| Formula | Symmetry | Theory | Lattice contribution to the thermal conductivity along the least conducting axis at room temperature, calculated by solving the BTE with the r²SCAN functional [W/m·K] | Mean ratio of phonon line width to phonon frequency at room temperature (DFT-BTE, r2SCAN) [%] | max-to-min anisotropy ratio of the phonon thermal conductivity at room temperature from r²SCAN BTE calculations | Cutoff MFP giving half of the total lattice thermal conductivity at room temperature by the BTE with the r2SCAN meta-GGA [nm] | Isotopically pure average lattice thermal conductivity at room temperature (r2SCAN, BTE) [W/m·K] | r2SCAN Boltzmann-transport lattice thermal conductivity κl along the best-conducting direction at room temperature [W/m·K] |
|---|---|---|---|---|---|---|---|---|
| CdAs2 | I4_122 | r²SCAN+rVV10 | 2.73 | 1.8 | 2.00 | 61.3 | 3.67 | 5.47 |